According to rev-vdW-DF2, Ir(CH2CHCHCH2)Cp adsorbed on Ir(111) has a zero-point energy change on adsorption (ΔZPE) of -0.04 eV, a q_Bader(ads) of 0.42 e, a work-function difference between the surface with and without the adsorbate, one adsorbate per 1.61 nm² of -1.71 eV and a highest harmonic vibrational frequency of the adsorbate of 3167 cm⁻¹. At the rev-vdW-DF2 level, HN(CH3)2 adsorbed on Al/Rh-terminated RhAl(110) shows a zero-point energy change on adsorption (ΔZPE) of 0.07 eV, a q_Bader(ads) of -0.08 e, a work-function difference between the surface with and without the adsorbate, one adsorbate per 1.01 nm² of -1.06 eV and a highest harmonic vibrational frequency of the adsorbate of 3267 cm⁻¹. At the rev-vdW-DF2 level, adsorbed Al(CH3)Cl2 on Al/Sc-terminated Al3Sc(111) shows a zero-point energy change on adsorption (ΔZPE) of 0 eV, a q_Bader(ads) of -0.86 e, a work-function difference between the surface with and without the adsorbate, one adsorbate per 1.16 nm² of 0.15 eV and a highest harmonic vibrational frequency of the adsorbate of 3016 cm⁻¹. According to rev-vdW-DF2, Al(CH3)Cl2(ads) on Rh(211) (remark: some starts fell apart, so it may be short-lived) has a zero-point energy change on adsorption (ΔZPE) of 0 eV, a q_Bader(ads) of 0.49 e, a work-function difference between the surface with and without the adsorbate, one adsorbate per 1.07 nm² of -0.08 eV and a highest harmonic vibrational frequency of the adsorbate of 2988 cm⁻¹.